Calculated properties

A (110)-oriented surface of sodium aluminum selenide NaAlSe2 in I4/mcm, #140 was studied in r2SCAN, where its surface energy equals 0.2 J/m². Within r2SCAN, a (12-31)-oriented surface of intermetallic Sc3Ni2Al4 in P-6, #174 (spin polarization neglected) is found to have a surface energy of 1.8 J/m². Within r2SCAN+rVV10, a (001)-oriented surface of GeTe3 in P1, #1 is found to have a surface energy of 0.3 J/m². Within r2SCAN, a (0001)-oriented surface of Zn16Ge15SiO48 in R3, #146 is found to have a surface energy of 0.6 J/m². Within r2SCAN, a (010)-oriented surface of palladium boride Pd13B2 in P-1, #2 is found to have a surface energy of 1.7 J/m². The (113) surface of In5Sn2Bi5 in C2/m was studied in r2SCAN+rVV10 (remark: perhaps lowered by a distortion), where its surface energy equals 0.4 J/m². Within r2SCAN, the (210) surface of ZrIr2 in Fd-3m is found to have a surface energy of 2.2 J/m². A (11-24)-oriented surface of lanthanum nickel antimonide LaNiSb in P6_3/mmc, #194 (spin polarization neglected) was studied in r2SCAN, where its surface energy equals 0.9 J/m². A (001)-oriented surface of uranium diarsenide in P4/nmm, #129 was studied in r2SCAN+rVV10, where its surface energy equals 0.9 J/m². Within r2SCAN, a (021)-oriented surface of intermetallic ZrPdAl2 in Cmcm, #63 is found to have a surface energy of 1.7 J/m². Within r2SCAN, a (001)-oriented surface of Mg4ScAl3Cr4S16 in P2/m, #10 (remark: may be polar) is found to have a surface energy of 0.9 J/m². Within r2SCAN, a (130)-oriented surface of titanium oxide Ti4O5 in I4/m, #87 is found to have a surface energy of 1.1 J/m². Within r2SCAN, the (110) surface of ZrGa2 in Cmmm is found to have a surface energy of 1.6 J/m². Within r2SCAN, the (10-10) surface of Fe3GaGe2 in P6/mmm is found to have a surface energy of 1.6 J/m². A (100)-oriented surface of scandium tin oxide Sc4SnO in C2/c, #15 was studied in r2SCAN, where its surface energy equals 1.1 J/m². Within r2SCAN+rVV10, a (102)-oriented surface of sodium indium selenide NaInSe2 in I-42d, #122 is found to have a surface energy of 0.5 J/m². Within r2SCAN+U, the (101) surface of Ca2TaMoO6 in P21/m is found to have a surface energy of 1.5 J/m². The (210) surface of MgZn3O4 in Pmn21 was studied in r2SCAN, where its surface energy equals 1.2 J/m². Within r2SCAN+rVV10, the (211) surface of Cs3PdBr5 in P4/mbm is found to have a surface energy of 0.3 J/m². A (001)-oriented surface of intermetallic Fe2Al13 in P-1, #2 was studied in r2SCAN, where its surface energy equals 1.2 J/m². Within r2SCAN+rVV10, a (103)-oriented surface of scandium mercury sulfide Sc3HgS in Pnma, #62 is found to have a surface energy of 1.4 J/m². A (10-1)-oriented surface of X2-scandium oxyorthosilicate in C2/c, #15 was studied in r2SCAN, where its surface energy equals 1.0 J/m². A (110)-oriented surface of intermetallic TiTa4Nb4 in I4/mmm, #139 was studied in r2SCAN+rVV10, where its surface energy equals 2.6 J/m². A (101)-oriented surface of scandium telluride Sc2Te in C2/m, #12 was studied in r2SCAN+rVV10, where its surface energy equals 1.0 J/m². A (102)-oriented surface of silver gallium telluride in I-42d, #122 was studied in r2SCAN, where its surface energy equals 0.3 J/m². Within r2SCAN+rVV10, a (041)-oriented surface of intermetallic Sr3Ag2Sn3 in Cmcm, #63 is found to have a surface energy of 0.8 J/m². Within r2SCAN+rVV10, the (101) surface of LaSnO in P4/nmm is found to have a surface energy of 0.8 J/m². A (311)-oriented surface of intermetallic W31Ga in Fm-3m, #225 was studied in r2SCAN, where its surface energy equals 3.9 J/m². A (100)-oriented surface of pyrochlore yttrium dititanate in Fd-3m, #227 was studied in r2SCAN+rVV10, where its surface energy equals 2.0 J/m². Within r2SCAN+rVV10, a (10-11)-oriented surface of barium bismuth magnesium oxide Ba3Bi2MgO9 in P6_3/mmc, #194 (remark: perhaps lowered by a distortion) is found to have a surface energy of 1.2 J/m². Within r2SCAN+rVV10, a (100)-oriented surface of D0a NbPt3 is found to have a surface energy of 2.3 J/m². Within r2SCAN, the (10-11) surface of Zr4GaN2 in P63/mmc is found to have a surface energy of 1.8 J/m².